rVV10 predicts that a free-standing 2D crystal of WV₃Se₈ in Cm (2-layer) has a net moment of 0.21 μB per atom.
HLE17 gives the (001) surface of TaV2N in C2/m (11.3 Å film) (remark: doubtful) a net moment of 0.36 μB per atom.
BEEF-vdW predicts that the (101) Mn₂FeB₂ surface in P4/mbm (thickness t = 5.1 Å) has a net moment of 1.12 μB per atom.
DFT (PBEsol) predicts that a (100) thin film of TiCo₂Al (roughly 9 angstroms thick, using the ordered phase's crystallographic axes, outermost aluminum atoms replaced by magnesium) (remark: doubtful: the cells may be in different spin or electronic states, so their differences needn't come from the stated change) has a net moment of 0.16 μB per atom.
HSE06 hybrid DFT predicts that the (100) Fe₂Pd₆Cu surface in Fmmm (thickness t = 7.8 Å) has a net moment of 0.96 μB per atom.
DFT (PBEsol) predicts that the (110) Fe₅Co₃PtNi surface in P4mm (thickness t = 3.8 Å) has a net moment of 2.09 μB per atom.
r2SCAN meta-GGA predicts that the (100) surface of ZrTaCoSi2 in I-4m2 (5.7 Å film) has a net moment of 0.26 μB per atom.
r2SCAN meta-GGA predicts that YFeF₆ in Fm-3m has a net moment of 0.62 μB per atom.
optB88-vdW predicts that a (001) thin film of Mn₄GeS₈ (roughly 14 angstroms thick, using the ordered phase's crystallographic axes, outermost sulfur atoms replaced by tellurium) (remark: doubtful) has a net moment of 0.20 μB per atom.
r2SCAN meta-GGA gives a (110) thin film of Ti₂ZnGe₃ (roughly 8 angstroms thick, using the ordered phase's crystallographic axes, outermost titanium atoms replaced by manganese) a net moment of 0.40 μB per atom.
r2SCAN meta-GGA predicts that the (110) MgFeRhPt surface in F-43m (thickness t = 8.6 Å) has a net moment of 1.05 μB per atom.
Measurements on MnNi3 (Cu3Au type, Pm-3m) find a saturation moment per atom of 1.1 μB (0 K, ordered). vdW-DF2 gives MnNi₃ in I4/mmm (remark: not the ground state) a net moment of 1.02 μB per atom.
r2SCAN meta-GGA gives the (100) surface of inverse trirutile Cr2WO6 in P42/mnm (4.6 Å film) (remark: not the ground state) a net moment of 0.67 μB per atom.
DFT (PBEsol) gives the (110) surface of VAu8 in I4/mmm (12.3 Å film) (remark: not the ground state) a net moment of 0.31 μB per atom.
HLE17 gives RbCuMnTeS in C222₁ (remark: not the ground state) a net moment of 1.00 μB per atom.
r2SCAN meta-GGA predicts that FePt2Ni in C2/m has a net moment of 1.29 μB per atom.
DFT (PBEsol) predicts that the (100) MnAu₂Ag surface in I-4m2 (thickness t = 4.0 Å) has a net moment of 1.13 μB per atom.
HISS predicts that Cs₃RbGd₄Se₈ in R-3m has a net moment of 1.75 μB per atom.
DFT (PBEsol) predicts that CePtBi in F-43m has a net moment of 0.32 μB per atom.
r2SCAN meta-GGA gives MnCo₂Ni₁₂ in C2/m a net moment of 1.03 μB per atom.
SOGGA predicts that Hf₂Mn₃Ge in P6₃/mmc has a net moment of 0.18 μB per atom.
HSE12s gives the (100) MnAg₃S₄ surface in I-42m (thickness t = 5.6 Å) a net moment of 0.25 μB per atom.
rVV10 gives a free-standing 2D crystal of Mg₂VI₆ in C2/m (2-layer) a net moment of 0.33 μB per atom.
vdW-DF-C09 gives the (110) Rh₂NiGe surface in Fm-3m (thickness t = 6.2 Å) a net moment of 0.32 μB per atom.